Simulation summary

| compound | symmetry | system | method | remark | substitutional energy [eV] |
|---|---|---|---|---|---|
| CrFeNi14 | P4/mmm | Au substituting for Ni (site 1 of 5), 1 in 28 | vdW-DF2 | doubtful: it includes the strain energy of another functional's geometry | 0.6 |
| hexagonal vanadium diboride | - | aluminum-for-boron substitution, 1 out of 16 | r2SCAN | - | 4.5 |